DFT results

Within r²SCAN+rVV10 with HSE06 band edges, the rhombohedral CaPtF$_{6}$(01$\bar{1}$2)/orthorhombic LaYO$_{3}$(110) heterointerface is found to have a valence-band edge of CaPtF$_{6}$ above that of LaYO$_{3}$ of -1.90 eV and a conduction-band edge of CaPtF$_{6}$ above that of LaYO$_{3}$ of -3.61 eV.
Within r2SCAN, IrO2 on c-BN(110) is found to have an interface energy E$_{int}$ of -0.66 J/m².
orthorhombic Co$_{2}$Si(001) on top of cubic InAs(110) was studied in r²SCAN+rVV10, where its minimum atom–atom distance between film and substrate equals 2.29 Å and its interfacial dipole shift equals 0.28 eV.
Within r²SCAN+rVV10 with HSE06 band edges, Au(111) on top of WO$_{3}$($\bar{1}$01) (monoclinic tungsten trioxide structure) is found to have a Schottky barrier height for electrons of 0.12 eV.
amorphous Ge0.9Ca0.1O1.9 on Si3Ge was studied in r2SCAN (remark: a learned potential made the glass; this method failed its lab check), where its density of the dielectric equals 3.600 g/cm3 and its high-frequency dielectric constant of the insulator equals 2.633.
Pnma LaScO3(001) on Ia-3d Y3Al5O12(110) was studied in r²SCAN+rVV10, where its minimum atom–atom distance between film and substrate equals 1.74 Å.
a Si channel with an AlO$_{0.33}$N$_{0.78}$ dielectric was studied in dielectric-dependent PBE0 (remark: a learned potential made the glass; this method failed its lab check), where its calculated E$_{g}$ (insulator) equals 4.364 eV.
Within r²SCAN with HSE06 band edges, crystalline Nb$_{3}$TiN$_{4}$ in contact with HfO$_{2}$, with 7 O/nm² at the interface (remark: a learned potential made the glass; doubtful) is found to have a Schottky barrier height for holes of 2.483 eV.